First-principles data

compound & case & theory & remark & result \\
\hline
transfer of the cyclo-CH$_{2}$CHCHCHCHCH ligand from the Rh adatom of Rh(cyclo-CH$_{2}$CHCHCHCHCH)* to the Rh(111) surface & - & optB88-vdW//rev-vdW-DF2 & the same calculation in rev-vdW-DF2 missed its lab check; DFT didn't follow the whole path & activation barrier from the adsorbed reactant 0.79 eV \\
reaction MoH2Cp2* → MoH2(cyclo[CCHCHCHCH])(Cp)* + H* on Mo(110) precovered with 11.4 H per nm² & lateral cell area: 1.75 nm² & RPBE//rev-vdW-DF2 & an adsorbed state may be short-lived; the barrier may be far too high, as the path may not begin at the reactant's lowest pose & activation barrier from the adsorbed reactant 0.85 eV \\
the reaction CH2CHCO* → CHCHCO* + H* on Ru(0001) & - & RPBE//rev-vdW-DF2 & - & activation barrier from the adsorbed reactant 0.24 eV \\
the reaction SiCl* → Cl* + Si* on Ni/Si-terminated NiSi(010) (axes b < a < c) & - & optB88-vdW//rev-vdW-DF2 & the same calculation in rev-vdW-DF2 missed its lab check; the saddle is mainly another motion than the bond's breaking & activation barrier from the adsorbed reactant 0.48 eV \\
splitting of adsorbed O$_{2}$ into 2 oxygen adatoms on the (111) surface of iridium precovered with 1.2 ethylcyclopentadienyl ligands per square nanometer & lateral cell area: 1.61 nm² & r2SCAN+rVV10//rev-vdW-DF2 & the same calculation in rev-vdW-DF2 missed its lab check on clean surfaces' barriers & activation barrier from the adsorbed reactant 0.38 eV; reverse activation barrier from the separately adsorbed products 2.75 eV \\
the reaction SiCl3I* → SiCl3* + I* on Si-terminated C49-TiSi2(021) (axes a < c < b) & - & RPBE//rev-vdW-DF2 & the reactant is unbound in this method, so this means little & activation barrier from the adsorbed reactant 0.41 eV \\
the reaction COH* → OH* + C* on Si-terminated hexagonal MoSi2(10-11) & - & RPBE//rev-vdW-DF2 & - & activation barrier from the adsorbed reactant 0.90 eV \\
CH$_{3}$C(C)CH(a) → CH$_{3}$CC(a) + CH(a) on the nickel (111) surface & - & r2SCAN+rVV10//rev-vdW-DF2 & the same calculation in rev-vdW-DF2 missed its lab check & activation barrier from the adsorbed reactant 0.96 eV \\
NH$_{3}$(ads) → NH$_{2}$(ads) + H(ads) on Al-terminated Al$_{3}$Ta(110) & - & rev-vdW-DF2 & this method missed its lab check & activation barrier from the adsorbed reactant 1.19 eV; energy of the transition state relative to the gas-phase reactant 0.32 eV \\
reaction Ni(tmeda)(C2H4)Cl* → Ni(tmeda)Cl* + C2H4* on Al/Ni-terminated NiAl(110) & tmeda: tetramethylethylenediamine & rev-vdW-DF2 & this method missed its lab check; a bond is so stretched that an adsorbate may be little more than its pieces; only an estimate, as no saddle converged & activation barrier from the adsorbed reactant 0.15 eV \\
the reaction H2O* → OH* + H* on Si-terminated PtSi(011) (axes b < a < c) & - & RPBE//rev-vdW-DF2 & - & activation barrier from the adsorbed reactant 0.36 eV; energy of the transition state relative to the gas-phase reactant 0.20 eV \\
surface step SiCl$_{2}$CH$_{3}$(ads) → CH$_{3}$(ads) + SiCl$_{2}$(ads) on CsCl-structured RuSi(110) with mixed Ru/Si termination & - & r2SCAN+rVV10//rev-vdW-DF2 & the same calculation in rev-vdW-DF2 missed its lab check & activation barrier from the adsorbed reactant 1.22 eV \\
the reaction CH3CCH* → CH2CCH* + H* on Si-terminated NiSi2(111) & - & RPBE//rev-vdW-DF2 & - & activation barrier from the adsorbed reactant 1.09 eV; energy of the transition state relative to the gas-phase reactant 0.13 eV \\
CH$_{2}$CCH(a) → CH$_{2}$CC(a) + H(a) on IrAl(110)-Al/Ir & - & RPBE//rev-vdW-DF2 & a much lower path may exist & activation barrier from the adsorbed reactant 1.41 eV \\
reaction Al(CH3)(Cp)* → Al(Cp)* + CH3* on Al-terminated θ-CuAl2(001) & - & optB88-vdW//rev-vdW-DF2 & the same calculation in rev-vdW-DF2 missed its lab check; a bond is so stretched that an adsorbate may be little more than its pieces; the barrier may be far too high, as the path may not begin at the reactant's lowest pose; the path may not begin at the reactant's pose & activation barrier from the adsorbed reactant 0.56 eV \\
dissociation of adsorbed Al(CH$_{3}$CH(CH$_{2}$)CH$_{3}$)2Br into adsorbed Al(CH$_{3}$CH(CH$_{2}$)CH$_{3}$)Br and CH$_{3}$CH(CH$_{2}$)CH$_{3}$ on Al/Sc-terminated Al$_{3}$Sc(111) & - & optB88-vdW//rev-vdW-DF2 & the same calculation in rev-vdW-DF2 missed its lab check & activation barrier from the adsorbed reactant 0.64 eV; energy of the transition state relative to the gas-phase reactant -1.40 eV \\